Simulation summary

| Crystal | Symmetry | System | Method | Quadrupole coupling eQVzz/h of ¹⁷O [MHz] | Net spin on the atom (in its Voronoi cell) [electrons] |
|---|---|---|---|---|---|
| cubic yttrium oxide | Ia-3, No. 206 | oxygen vacancy defect (VO), charge +1, spin 1/2, about C1 symmetry, nucleus: O with 4 Y at 2.17 to 2.35 Å, 6.23 Å from the atom with the most spin | r2SCAN on HSE06 geometries | -0.87 | 0.010 |